Computed values

r2SCAN0 run on Cd₆MgSeTe₆ (space group R3m, rhombohedral) finished: volume = 33.6 Å³/atom